Computed values

Calculations on cadmium replacing cobalt in PtCoO₂ delafossite (on 1 of 7 sublattice sites) with r²SCAN+rVV10 yield a substitution energy E_sub of 2.8 eV. With DFT (PBEsol), we obtain for antimony replacing nickel in BaH₂Ni₃V₂O₁₀ (space group #166) (on 1 of 6 sublattice sites) (remark: not the ground state; doubtful: the moment doesn't fit the electron count, so bands are partly filled on this k-mesh) a M_tot per cell of 7.313 Bohr magnetons and a largest local magnetic moment (spin contribution) of 1.381 Bohr magnetons. With MACE-MPA-0 (machine-learned potential), we obtain for the neutral copper self-interstitial in copper indium ditelluride (CuInTe₂) (space group #160) (pure-element reservoirs, 28-atom supercell) an E_f of 0.6 eV. With r2SCAN meta-GGA, we obtain for a thin (100)-oriented layer of NiAu₂In (~8 Å thick ({110} of the parent tetragonal lattice), outermost In replaced by Ag) an E_vac − EF of 4.7 eV. Calculations on Sc₂ZnN (space group #63) with HSE12s yield a computed energy band gap of 0.0 eV. Calculations on Cd₃HgO₄(010) surface (space group #31) (d_slab = 12.7 Å) with DFT-LDA (remark: doubtful: it includes the strain energy of another functional's geometry) yield a surface energy of 0.9 J/m^2. With DFT (PBEsol), we obtain for arsenic replacing sulfur (site 4 of 4) in Pb₂SnS₂Se (space group #6) (on 1 of 8 sublattice sites) a substitution energy E_sub of 1.3 eV. With HSE06 hybrid DFT, we obtain for Ag substituting for Hf in HfGeO4 (space group C2/c) (1 in 4) a computed largest gap near EF of 4.033 eV, a computed HOMO-LUMO gap of 1.114 eV, a M_tot per cell of 1 Bohr magnetons and a largest local magnetic moment (spin contribution) of 0.310 Bohr magnetons.